cubic ordered Al0.25In0.75Sb (P-43m) | r2SCAN | energy relative to the composition-weighted average of InSb and AlSb in their F-43m forms: 5.969 meV/atom
Al3InSb4 (P-43m) | WC (remark: doubtful: it includes the strain energy of another functional's geometry) | energy relative to the composition-weighted average of InSb and AlSb in their F-43m forms: 5.912 meV/atom
tetragonal ordered Al0.5In0.5Sb (P-4m2) | PBE0 (remark: doubtful: it includes the strain energy of another functional's geometry) | energy relative to the composition-weighted average of InSb and AlSb in their F-43m forms: 7.020 meV/atom